Within PET-OMAD-S+D3(BJ) (machine-learned potential), triclinic C$_{16}$H$_{24}$Cl$_{2}$N$_{2}$O$_{4}$ (space group P$\bar{1}$) (-2% biaxial strain in the (001) plane) is found to have an E$_{strain}$ of 0.365 meV atom⁻¹ and a mean in-plane normal stress in the tension-positive convention of -0.376 GPa. cubic TaAl$_{3}$ (space group Fm$\bar{3}$m) was studied in PBEsol, where its computed band gap equals 0.00 eV. As measured, TaAl3 (I4/mmm) has a band gap of 0 eV (metallic, no gap).